Simulation summary

TaTi2Hf [P4/mmm] / r2SCAN / optical absorption per unit volume of a small spherical particle in water between 400 and 700 nm 16 μm²/μm³ / optical absorption per unit volume of a small spherical particle in water between 700 and 1350 nm 4.8 μm²/μm³
Cu12PtPd3 [P4/mmm] / r2SCAN / optical absorption per unit volume of a small spherical particle in water between 400 and 700 nm 20 μm²/μm³ / optical absorption per unit volume of a small spherical particle in water between 700 and 1350 nm 4.8 μm²/μm³
YGeS [P4/nmm] / r2SCAN / optical absorption per unit volume of a small spherical particle in water between 400 and 700 nm 25 μm²/μm³ / optical absorption per unit volume of a small spherical particle in water between 700 and 1350 nm 4.8 μm²/μm³
Y3PtIn5 [P-62m] / r2SCAN / optical absorption per unit volume of a small spherical particle in water between 400 and 700 nm 12 μm²/μm³ / optical absorption per unit volume of a small spherical particle in water between 700 and 1350 nm 4.3 μm²/μm³
AlIn4Ag3Ba2 [P-4m2] / r2SCAN / optical absorption per unit volume of a small spherical particle in water between 400 and 700 nm 22 μm²/μm³ / optical absorption per unit volume of a small spherical particle in water between 700 and 1350 nm 6.1 μm²/μm³
InCuMg6 [I4/mmm] / r2SCAN / optical absorption per unit volume of a small spherical particle in water between 400 and 700 nm 6.4 μm²/μm³ / optical absorption per unit volume of a small spherical particle in water between 700 and 1350 nm 1.7 μm²/μm³
Ga3ZnNi4 [P4/mmm] / r2SCAN / optical absorption per unit volume of a small spherical particle in water between 400 and 700 nm 25 μm²/μm³ / optical absorption per unit volume of a small spherical particle in water between 700 and 1350 nm 8.2 μm²/μm³
SrRh2Sn [P63/mmc] / r2SCAN / optical absorption per unit volume of a small spherical particle in water between 400 and 700 nm 19 μm²/μm³ / optical absorption per unit volume of a small spherical particle in water between 700 and 1350 nm 6.4 μm²/μm³
Ga3Rh2Ba [Cmcm] / r2SCAN / optical absorption per unit volume of a small spherical particle in water between 400 and 700 nm 23 μm²/μm³ / optical absorption per unit volume of a small spherical particle in water between 700 and 1350 nm 5.7 μm²/μm³
SnNi4Ca2Si [P-3m1] / r2SCAN / optical absorption per unit volume of a small spherical particle in water between 400 and 700 nm 28 μm²/μm³ / optical absorption per unit volume of a small spherical particle in water between 700 and 1350 nm 7.1 μm²/μm³
PdLa4PTe2 [P2/m] / r2SCAN+rVV10 / optical absorption per unit volume of a small spherical particle in water between 400 and 700 nm 12 μm²/μm³ / optical absorption per unit volume of a small spherical particle in water between 700 and 1350 nm 13 μm²/μm³
SrMgZn2 [Pnma] / r2SCAN / optical absorption per unit volume of a small spherical particle in water between 400 and 700 nm 28 μm²/μm³ / optical absorption per unit volume of a small spherical particle in water between 700 and 1350 nm 3.9 μm²/μm³
Ga2CaSr [Cmcm] / r2SCAN / optical absorption per unit volume of a small spherical particle in water between 400 and 700 nm 27 μm²/μm³ / optical absorption per unit volume of a small spherical particle in water between 700 and 1350 nm 7.4 μm²/μm³
GaPd4Mg3 [I4/mmm] / r2SCAN / optical absorption per unit volume of a small spherical particle in water between 400 and 700 nm 34 μm²/μm³ / optical absorption per unit volume of a small spherical particle in water between 700 and 1350 nm 3.0 μm²/μm³
ZnAu3Cu2 [Cmmm] / r2SCAN / optical absorption per unit volume of a small spherical particle in water between 400 and 700 nm 31 μm²/μm³ / optical absorption per unit volume of a small spherical particle in water between 700 and 1350 nm 0.66 μm²/μm³
Au6Cu [R-3m] / r2SCAN / optical absorption per unit volume of a small spherical particle in water between 400 and 700 nm 34 μm²/μm³ / optical absorption per unit volume of a small spherical particle in water between 700 and 1350 nm 0.99 μm²/μm³
Al2Cu7Y3 [R-3m] / r2SCAN / optical absorption per unit volume of a small spherical particle in water between 400 and 700 nm 28 μm²/μm³ / optical absorption per unit volume of a small spherical particle in water between 700 and 1350 nm 4.6 μm²/μm³
Zn9Ag2Zr [R-3m] / r2SCAN / optical absorption per unit volume of a small spherical particle in water between 400 and 700 nm 9.8 μm²/μm³ / optical absorption per unit volume of a small spherical particle in water between 700 and 1350 nm 4.0 μm²/μm³
IrSmGe2 [Immm] / r2SCAN / optical absorption per unit volume of a small spherical particle in water between 400 and 700 nm 12 μm²/μm³ / optical absorption per unit volume of a small spherical particle in water between 700 and 1350 nm 7.1 μm²/μm³
RhTiSc [P4/nmm] / r2SCAN / optical absorption per unit volume of a small spherical particle in water between 400 and 700 nm 16 μm²/μm³ / optical absorption per unit volume of a small spherical particle in water between 700 and 1350 nm 4.6 μm²/μm³
Al3RhScY2Ge2 [Amm2] / r2SCAN / optical absorption per unit volume of a small spherical particle in water between 400 and 700 nm 10 μm²/μm³ / optical absorption per unit volume of a small spherical particle in water between 700 and 1350 nm 3.5 μm²/μm³
Ho2CdGe2 [P4/mbm] / r2SCAN / optical absorption per unit volume of a small spherical particle in water between 400 and 700 nm 11 μm²/μm³ / optical absorption per unit volume of a small spherical particle in water between 700 and 1350 nm 5.0 μm²/μm³
Sn2ZnIrSr [P4/nmm] / r2SCAN / optical absorption per unit volume of a small spherical particle in water between 400 and 700 nm 20 μm²/μm³ / optical absorption per unit volume of a small spherical particle in water between 700 and 1350 nm 7.1 μm²/μm³
Ca4In3Ge [P4/mmm] / r2SCAN / optical absorption per unit volume of a small spherical particle in water between 400 and 700 nm 27 μm²/μm³ / optical absorption per unit volume of a small spherical particle in water between 700 and 1350 nm 5.2 μm²/μm³
Co2NdBaO5 [P4/mmm] / r2SCAN+U / optical absorption per unit volume of a small spherical particle in water between 400 and 700 nm 6.4 μm²/μm³ / optical absorption per unit volume of a small spherical particle in water between 700 and 1350 nm 16 μm²/μm³
Co6Ge2C [P4/mmm] / r2SCAN / optical absorption per unit volume of a small spherical particle in water between 400 and 700 nm 13 μm²/μm³ / optical absorption per unit volume of a small spherical particle in water between 700 and 1350 nm 4.4 μm²/μm³
ZnYGe [P-6m2] / r2SCAN / optical absorption per unit volume of a small spherical particle in water between 400 and 700 nm 13 μm²/μm³ / optical absorption per unit volume of a small spherical particle in water between 700 and 1350 nm 5.0 μm²/μm³
ZrPtIn5 [P4/mmm] / r2SCAN / optical absorption per unit volume of a small spherical particle in water between 400 and 700 nm 13 μm²/μm³ / optical absorption per unit volume of a small spherical particle in water between 700 and 1350 nm 4.9 μm²/μm³
Tl7Na2 [P-31m] / r2SCAN / optical absorption per unit volume of a small spherical particle in water between 400 and 700 nm 13 μm²/μm³ / optical absorption per unit volume of a small spherical particle in water between 700 and 1350 nm 2.4 μm²/μm³
In3AuRh2Mg3 [P-62m] / r2SCAN / optical absorption per unit volume of a small spherical particle in water between 400 and 700 nm 17 μm²/μm³ / optical absorption per unit volume of a small spherical particle in water between 700 and 1350 nm 5.5 μm²/μm³
dinickel germanide [Pnma] / r2SCAN / optical absorption per unit volume of a small spherical particle in water between 400 and 700 nm 19 μm²/μm³ / optical absorption per unit volume of a small spherical particle in water between 700 and 1350 nm 5.6 μm²/μm³
Pt5ZrMg2 [I4/mmm] / r2SCAN / optical absorption per unit volume of a small spherical particle in water between 400 and 700 nm 8.9 μm²/μm³ / optical absorption per unit volume of a small spherical particle in water between 700 and 1350 nm 4.4 μm²/μm³